{"formula": "rhombohedral Ti₃Au₂C₂", "sg": "R3̄m", "xc": "DFT (r2SCAN)", "density [g/cc]": 9.92, "signed distance to the hull of all other phases (positive above) [meV/atom]": -8, "cohesive energy (E_coh) [eV per atom]": 5.94, "D(E_F) [per eV per atom]": 0.48}
{"formula": "Al3VO6", "sg": "R3", "xc": "r2SCAN+U", "G-modulus [GPa]": 124, "elastic modulus [GPa]": 319}
{"formula": "cubic Li₂O(111) surface", "sg": "Fm3̄m", "xc": "DFT (r2SCAN)", "surface energy per unit area [J/m^2]": 0.66}
{"formula": "tetragonal Sc₂Os", "sg": "I4/mcm", "case": "He interstitial", "xc": "DFT (r2SCAN)", "E_b of one added He atom [eV]": -1.88, "ΔV_rel(He_i) [Å3]": 5.7, "Δμ_tot of the cell upon incorporation of a single He atom [μ_B]": 0.00}
{"formula": "KCuSe", "sg": "P63/mmc", "xc": "hybrid DFT (HSE06)", "calculated direct gap E_g^dir [eV]": 1.42, "bandgap calculated with spin–orbit coupling (SOC) [eV]": 1.38}
{"formula": "rhombohedral Ca₄Ni₁₃", "sg": "R3̄m", "xc": "DFT (r2SCAN)", "density [g/cc]": 6.06, "signed distance to the hull of all other phases (positive above) [meV/atom]": 70, "cohesive energy (E_coh) [eV per atom]": 4.09, "D(E_F) [per eV per atom]": 0.72}
{"formula": "trigonal Ni₅Al₄Sb₂", "sg": "P3̄m1", "xc": "DFT (r2SCAN)", "density [g/cc]": 6.24, "signed distance to the hull of all other phases (positive above) [meV/atom]": 41, "cohesive energy (E_coh) [eV per atom]": 4.38, "D(E_F) [per eV per atom]": 0.45}
{"formula": "triclinic KV₂Mo₂O₈(AsO₄)", "sg": "P1̄", "case": "neutral Mo-site vacancy", "xc": "r2SCAN+rVV10", "net moment change per monovacancy (ΔM_vac) [μ_B]": 0.01}
{"formula": "rhombohedral Sr₃Ir₂O₉", "sg": "R3̄", "xc": "DFT (r2SCAN)", "compression modulus [GPa]": 80}
{"formula": "tetragonal Ti₅CN₄(310) surface", "sg": "I4/m", "xc": "DFT (r2SCAN)", "surface energy per unit area [J/m^2]": 1.57}
{"formula": "triclinic Nb₂TeBr₃", "sg": "P1̄", "xc": "r2SCAN+D4", "volume [Å3/atom]": 25.9}
{"formula": "Cu15O16", "sg": "P-1", "xc": "r2SCAN+U+rVV10", "density [g/cc]": 6.19, "signed distance to the hull of all other phases (positive above) [meV/atom]": 40, "D(E_F) [per eV per atom]": 0.08}
{"formula": "monoclinic BaBiO₂(NO₃)", "sg": "Cm", "xc": "hybrid DFT (HSE06)", "calculated direct gap E_g^dir [eV]": 3.54, "bandgap calculated with spin–orbit coupling (SOC) [eV]": 3.37}
{"formula": "rock-salt SrTe", "sg": "Fm3̄m", "xc": "DFT (r2SCAN)", "net magnetic moment μ [μB per atom]": 0.00}
{"formula": "Rb3Zr2I7", "sg": "P2/m", "xc": "r2SCAN+rVV10", "volume [Å3/atom]": 40.0}
{"formula": "monoclinic CaNd₂Ga₂O₇", "sg": "Cc", "xc": "DFT (r2SCAN)", "ΔH_f [eV per atom]": -2.95}
{"formula": "tetragonal CrTiN₂", "sg": "I4₁/amd", "case": "H interstitial", "xc": "revTPSS", "remark": "in a cell of 16 atoms", "E_b of one added H atom [eV]": -2.43, "ΔV_rel(H_i) [Å3]": 3.8}
{"formula": "LuCoSi", "sg": "Pnma", "case": "(201) surface", "xc": "DFT (r2SCAN)", "surface energy per unit area [J/m^2]": 1.79}
{"formula": "rhombohedral Y₄Be₃O₉", "sg": "R3", "xc": "hybrid DFT (HSE06)", "calculated direct gap E_g^dir [eV]": 5.82, "bandgap calculated with spin–orbit coupling (SOC) [eV]": 5.79}
{"formula": "ScAl9N10", "sg": "P3m1", "xc": "DFT (r2SCAN)", "net magnetic moment μ [μB per atom]": 0.00}
{"formula": "tetragonal Nb₃NiIr₄", "sg": "I4/mmm", "xc": "BEEF-vdW", "volume [Å3/atom]": 15.4}
{"formula": "trigonal Li₃₂Hf₁₆AsN₃₁", "sg": "P3m1", "xc": "DFT (r2SCAN)", "ΔH_f [eV per atom]": -1.32}
{"formula": "tetragonal CaBe₂N₂", "sg": "I4/mcm", "case": "neutral N-site vacancy", "xc": "DFT (r2SCAN)", "net moment change per monovacancy (ΔM_vac) [μ_B]": 0.00}
{"formula": "rhombohedral LiLaTe₂", "sg": "R3̄m", "xc": "r2SCAN+rVV10", "density [g/cc]": 5.30, "signed distance to the hull of all other phases (positive above) [meV/atom]": 33, "cohesive energy (E_coh) [eV per atom]": 4.30}